DFT results

Compound & Symmetry & System & lab value & Method & Remark & Result \\
\hline
hexagonal GeAs$_2$O$_7$ & P6$_3$/m & - & - & AK13 & - & computed band gap E$_g$ 3.75 eV \\
rhombohedral Sc$_3$Ga$_2$Al$_2$N$_7$ & R3m & +2.4% uniaxial strain along [11-20], other dimensions held & - & HSE06 & - & computed minimum vertical band gap 2.489 eV; harmonic mean of the directional hole effective masses 0.548 m_e; strain energy E$_s$ 8.173 meV atom⁻¹; axial stress under uniaxial loading (tensile positive) 10.80 GPa \\
triclinic C$_{12}$H$_{10}$Cl$_2$HgN$_2$O$_4$ & P-1 & - & - & HSE06+D3 & - & computed band gap E$_g$ 3.70 eV \\
hexagonal YPdP & P-6m2 & - & - & LAK & - & E$_f$ -1.24 eV per atom \\
monoclinic SrCaV$_2$O$_7$ & C2 & on the lattice of CaCdV2O7 & - & HSE06+BSE & - & exciton binding energy (lowest direct state) 2.044 eV; lowest bright exciton energy 3.619 eV; index of refraction at 589 nm (excitons included) 1.987 \\
rhombohedral Ti$_6$NO & R-3 & - & - & r2SCAN & - & V/N 13.7 Å³/atom \\
monoclinic Cd$_4$Bi$_3$SbO$_{14}$ & C2/m & - & - & SevenNet-l3i5 (machine-learned potential) & - & G$_H$ 52.49 GPa; Young's modulus E in the Hill approximation 137.1 GPa; isotropic Poisson ratio (VRH) 0.305; polycrystalline longitudinal sound velocity 4.969 km/s; v$_t$ (polycrystal) 2.630 km/s; Debye characteristic temperature from elastic data 361.9 K \\
1T-NbSe$_2$ & - & +2.4% uniaxial strain along [1-100] & unstrained NbSe2 (P63/mmc): band gap 0 eV (a metal, no gap) & optB88-vdW & - & computed band gap E$_g$ 0.00 eV \\
monoclinic Pt$_2$Pd$_2$GeSi$_3$ & Pm & - & - & LAK & - & density of states within about 0.2 eV of the Fermi energy 0.264 states/eV per atom \\
Sc3In3SnSe8 & R-3m & - & - & r2SCAN & - & V/N 27.1 Å³/atom \\
tetragonal Ti$_4$Mn$_3$Rh & P4/mmm & - & - & r2SCAN & - & V/N 13.4 Å³/atom \\
tetragonal Pr$_2$Hf$_2$O$_5$S$_2$ & I4/mmm & - & - & r2SCAN & - & largest on-site spin moment 1.851 Bohr magnetons \\
trigonal Sn$_2$ZrS$_4$Te$_2$ & P-3m1 & - & - & BEEF-vdW & - & computed band gap E$_g$ 0.00 eV \\
PbP2O6 & P-31m & at 7.5 GPa & - & HSE06@PBE & - & computed minimum vertical band gap 5.285 eV \\
orthorhombic Cu$_2$ZnSiS$_2$Se$_2$ & Fmm2 & - & - & MS2 & doubtful: it includes the strain energy of another functional's geometry & E$_f$ -0.41 eV per atom \\
LiMgPdPb & F-43m & - & - & PBEsol & - & c$_{44}$ 51.15 GPa; isotropic Poisson ratio (VRH) 0.315; polycrystalline longitudinal sound velocity 3.667 km/s; v$_t$ (polycrystal) 1.907 km/s; Debye characteristic temperature from elastic data 243.7 K \\